Computed values

Crystal & Space group & Functional & Result \\
\hline
La2ZnBi4 & P-4m2 & PBEsol & ω$_{ln}$ including spin–orbit interaction 8.6 meV; twice the first moment of the Eliashberg function α²F(ω) with SOC 38 meV² \\
Ta$_{2}$WRu & Fm$\bar{3}$m, #225 & PBEsol & ω$_{ln}$ including spin–orbit interaction 18.8 meV; twice the first moment of the Eliashberg function α²F(ω) with SOC 52 meV² \\
WZnAl$_{2}$ & I4/mmm, #139 & PBEsol & ω$_{ln}$ including spin–orbit interaction 20.0 meV; twice the first moment of the Eliashberg function α²F(ω) with SOC 50 meV² \\
PtAg$_{3}$ & Pm$\bar{3}$m, #221 & PBEsol & ω$_{ln}$ including spin–orbit interaction 11.7 meV; twice the first moment of the Eliashberg function α²F(ω) with SOC 27 meV² \\
Hf$_{3}$Te$_{2}$ & I4/mmm, #139 & PBEsol & ω$_{ln}$ including spin–orbit interaction 8.3 meV; λ$_{L}$ (clean limit, with SOC) 78 nm; ξ$_{clean}$ (incl. spin-orbit coupling) 3696 nm; twice the first moment of the Eliashberg function α²F(ω) with SOC 42 meV² \\